hydroxylated m-HfO2(-111) termination (per nm²: 2.3 terminal OH, 2.3 μ-OH, 2.3 H2O), surface Hf atom (bonded to 6 O, and to Cl of the adsorbate; 2.4 Å below the adsorbate-free surface's top heavy atom) beside reacted HCl (split into Cl (on Hf) and H (on O)), surface coverage 0.76 nm⁻²
functional: r2SCAN ΔSCF on r2SCAN+rVV10 geometries
remark: its lab check passed, but had no case like this; its calibration, in a metal, may not carry over; other products may be lower; less sure for a transition metal in a compound
E_B(Hf 4f7/2) (adsorbate-free surface E_vac = 0, calibrated to one experimental line): 21.09 eV